Simulation summary

C14H16CuN8O10 in P-1
functional: DFT-HSE06
size of the largest magnetic moment inside any copper atomic sphere: 0.75 Bohr magnetons